Compound, System, Method, Remark, Zero-point correction to the joint adsorption energy of both molecules before they react [eV]
OH-terminated α-quartz SiO2(0001) (9.7 geminal silanols/nm²), "etch step (*O)2SiF(OH) + HF(g) + NH3(g) → (*O)SiF2(OH) + *OH + NH3(g) (HF breaking the Si-O back bond, with NH3 as the proton's relay), cell area 1.44 nm²", r²SCAN+rVV10, a proton is already shared or passed in the adsorbed state, 0.23